First-principles data

compound & symmetry & case & functional & remark & result \\
\hline
WCrB & Pnma, orthorhombic & neutral chromium-on-tungsten antisite defect, 24-atom cell, from the pure elements & PET-OMat-S (machine-learned potential) & - & E_form 0.36 eV \\
MgLa2Ga2 & - & (100) thin film, about 8 Å thick (on the ordered crystal's own axes), with Al for the outermost Ga & DFT-r2SCAN & - & WF 2.84 eV \\
ZrV3C4 & R-3m & N substituting for C (next to 6 V), 1 in 16 & DFT-r2SCAN & - & D(E) averaged from about 0.4 eV below to about 0.4 eV above E_F 0.422 states/eV per atom \\
Pd4AuIn & C2/m, monoclinic & (010) surface plane, 3.9 Å film & DFT-r2SCAN & - & surface energy 1.55 J/m^2 \\
Sc5Al3Ir4Co2Ni2 & Pm, monoclinic & - & DFT-r2SCAN & - & E_form -0.82 eV per atom \\
La2Mn3ZnGe4 & P-4m2 & - & DFT-PBEsol & - & D(E) averaged from about 0.4 eV below to about 0.4 eV above E_F 0.608 states/eV per atom; spin polarization near the Fermi level -27.41 %; largest atomic spin magnetic moment 3.194 Bohr magnetons \\
ordered Mg0.375Cd0.25Zn0.375O & Pm, monoclinic & aluminum substituting for zinc (site 3 of 3), 1 in 6 & vdW-DF2 & doubtful: it includes the strain energy of another functional's geometry & substitution energy -3.73 eV \\
Pb3CdSn3Te7 & P1, triclinic & neutral tellurium-on-lead antisite defect (site 2 of 3), 28-atom cell & DFT-r2SCAN & - & calculated widest band gap in the vicinity of the Fermi level 0.296 eV; calculated energy gap between occupied and unoccupied states 0.296 eV \\
La4Zn2O & I4/mmm, tetragonal & (001) surface plane, 21.8 Å film & DFT-PBEsol & - & D(E) averaged from about 0.2 eV below to about 0.2 eV above E_F 0.832 states/eV per atom \\
IrPTe & Pca2_1, orthorhombic & selenium substituting for phosphorus, 1 in 8 & MS1 & doubtful: it includes the strain energy of another functional's geometry & substitution energy 1.19 eV \\
Nb6C5N & P-31m, trigonal & neutral carbon self-interstitial, 36-atom cell, from the pure elements & DFT-r2SCAN & - & E_form 3.76 eV \\
La2Au4CuGa3 & P-4m2, tetragonal & cadmium substituting for gold (site 2 of 3), 1 in 16 & DFT-PBEsol & - & substitution energy 0.57 eV \\